{"compound": "ordered GdI0.5Cl2.5", "space_group": "Amm2, #38", "system": "(103)-oriented surface", "method": "r2SCAN", "surface energy [J/m²]": 0.08}
{"compound": "Cs2GeSe3", "space_group": "C2/m, #12", "system": "(20-1)-oriented surface", "method": "r²SCAN+rVV10", "surface energy [J/m²]": 0.24}
{"compound": "Al5As3S3", "space_group": "Pmm2, #25", "system": "(132)-oriented surface", "method": "r2SCAN", "surface energy [J/m²]": 0.77}
{"compound": "3R-silver aluminate", "system": "(01-12)-oriented surface", "method": "r2SCAN", "surface energy [J/m²]": 0.99}
{"compound": "LiPb3O6", "space_group": "R3, #146", "system": "(0001)-oriented surface", "method": "r²SCAN+rVV10", "surface energy [J/m²]": 0.24}
{"compound": "Zr2Co2In", "space_group": "P4/mbm, #127", "system": "(210)-oriented surface", "method": "r2SCAN", "surface energy [J/m²]": 1.95}
{"compound": "Mg5Pd10Si16", "space_group": "F-43m, #216", "system": "(111)-oriented surface", "method": "r2SCAN", "surface energy [J/m²]": 1.10}
{"compound": "Ta3Al", "space_group": "Pm-3n, #223", "system": "(100)-oriented surface", "method": "r2SCAN", "surface energy [J/m²]": 2.47}
{"compound": "TeSO5", "space_group": "P-1, #2", "system": "(101)-oriented surface", "method": "r2SCAN", "surface energy [J/m²]": 0.20}
{"compound": "Na2ZnO2", "space_group": "P2_1/c, #14", "system": "(10-2)-oriented surface", "method": "r2SCAN", "surface energy [J/m²]": 0.70}
{"compound": "La2ZnPdO6", "space_group": "P2_1/c, #14", "system": "(111)-oriented surface", "method": "r2SCAN", "surface energy [J/m²]": 1.33}
{"compound": "ordered Mg0.25Cd0.75Se", "space_group": "I-42m, #121", "system": "(001)-oriented surface", "method": "r2SCAN", "surface energy [J/m²]": 0.50}
{"compound": "ordered Mg0.5Cd0.5Se", "space_group": "P-4m2, #115", "system": "(112)-oriented surface", "method": "r²SCAN+rVV10", "surface energy [J/m²]": 0.56}
{"compound": "Gd3GaO", "space_group": "Pm-3m", "system": "(110) surface", "method": "r2SCAN", "surface energy [J/m²]": 1.08}
{"compound": "Hf2Ga", "space_group": "I4/mcm", "system": "(101) surface", "method": "r2SCAN", "surface energy [J/m²]": 1.99}
{"compound": "Sc5TiN6", "space_group": "C2/m, #12", "system": "(10-1)-oriented surface", "method": "r2SCAN", "surface energy [J/m²]": 1.38}